Simulation summary

We ran HSE12s on K2AlGaSe4 (P1) (remark: doubtful: it includes the strain energy of another functional's geometry) and found that its energy relative to the C2 order with 100% unlike pairs is -0.485 meV/atom.

When In5GaP6 (No. 156) is calculated with PET-OMAD-S (machine-learned potential), the formation energy is -0.21 eV/atom.

We ran SCAN on ZrTa6Nb2 (No. 164) and found that its theoretical band gap is 0.00 eV.

When ScHfAs (No. 129) is calculated with PET-OMAD-S (machine-learned potential), the formation energy is -0.94 eV/atom.